formula, symmetry, functional, result, observed
Mo9O26, P2/c, r²SCAN, D_calc 4.24 g/cm³; signed distance to the hull of all other phases (positive above) -1 meV per atom; atomisation energy per atom 5.65 eV per atom, -
Na2SnSe3, P2_1/c, r2SCAN+rVV10, D_calc 4.08 g/cm³; signed distance to the hull of all other phases (positive above) 29 meV per atom; atomisation energy per atom 3.22 eV per atom, "Na2SnSe3 (orthorhombic): density 3.86 g/cm³ (single crystal, calculated from X-ray cell)"
Sc5Sb4Te, I4/m, r2SCAN+rVV10, D_calc 5.55 g/cm³; signed distance to the hull of all other phases (positive above) 2 meV per atom; atomisation energy per atom 4.67 eV per atom; DOS at the Fermi level 0.26 per eV per atom, -
In2Te5(I), -, r2SCAN+rVV10, D_calc 5.85 g/cm³; signed distance to the hull of all other phases (positive above) -7 meV per atom; atomisation energy per atom 2.83 eV per atom, -